Simulation summary

| compound | space group | method | remark | result |
|---|---|---|---|---|
| AuSnSb2 | Cmmm | r2SCAN+rVV10 | metallic, and in good metals electrons carry most of the heat | ratio of bulk modulus to shear modulus 2.89; longitudinal speed of sound 3.38 km s⁻¹; shear-wave speed cs 1.64 km s⁻¹; mean sound velocity vm 1.85 km s⁻¹; ΘD 187 K; minimum lattice thermal conductivity κ_min 0.43 W/mK |
| Li2Ba2UN4 | C2/m | HSE06 | - | calculated min. direct gap 1.94 eV; bandgap calculated with spin–orbit coupling (SOC) 1.94 eV; calculated minimum direct band gap with spin-orbit coupling 1.94 eV |
| KCeAuSe3 | Cmcm | r2SCAN+rVV10 | - | cell volume per atom 27.0 Å^3/atom |
| MnPt2Ag | P4/mmm | r2SCAN | - | mean Bader atomic volume of manganese 9.8 Å³; mean Bader atomic volume of platinum 18.5 Å³; mean Bader atomic volume of silver 15.0 Å³ |
| BaAuZn2Al | I4mm | r2SCAN | - | Vzz(Ba) 3.51 ×10²¹ V/m²; EFG asymmetry parameter η at the Ba site 0.00; magnitude of the Ba quadrupole coupling constant 20.0 MHz; highest Ba NQR frequency 10.0 MHz; Vzz(Zn) -2.59 ×10²¹ V/m²; EFG asymmetry parameter η at the Zn site 0.75 |
| KAgSeF6 | P312 | r2SCAN | - | CBM effective mass 1.90 m₀ |
| CsNaLiBr3 | Cmcm | r2SCAN+rVV10 | - | CBM effective mass 0.36 m₀ |
| K5InI6 | C2/m | r2SCAN+rVV10 | - | dNN(In–I) 3.49 Å; dNN(K–I) 3.49 Å |
| VMnCo4Si2 | R-3m | r2SCAN | - | vanadium 3d occupation number per atom 4.0; vanadium 3d band centre (filled states only, Fermi level at zero) -2.83 eV; manganese 3d occupation number per atom 5.8; manganese 3d band centre (filled states only, Fermi level at zero) -2.76 eV; cobalt 3d occupation number per atom 7.9; cobalt 3d band centre (filled states only, Fermi level at zero) -2.62 eV |
| CoV3O8 | P1 | r2SCAN+U shifted to the HSE06 gap | - | calculated onset energy in excess of the band gap Eg 0.09 eV; optical absorption edge at 10 μm⁻¹ (direct transitions only) 2.59 eV; optical absorption coefficient for vertical transitions at a wavelength of 589 nm 0.00 per μm; limiting efficiency of a 0.5-micrometre-thick solar cell based on the direct absorption spectrum 13.7 % |
| Cr3Pt12In | P4/mmm | r2SCAN | - | magnetic moment per atom 0.00 μB/atom |
| YB | R-3m | r2SCAN+rVV10 | - | spectral width of the indefinite-permittivity range 0.00 eV; average interband contribution to Im(ε) in the 800–2500 nm range 18 |